First-principles data

Within r2SCAN meta-GGA, beryllium diffusion by exchange with a vacancy in Ti (No. 194) (on Ti's site, paired with a vacancy of Ti) is found to have a magnetic moment of Be at the transition state of 0 μ_B, a relaxation volume at the saddle point of -11.8 Å3 and a shortest Be–Ti separation in the transition-state geometry of 2.47 Å.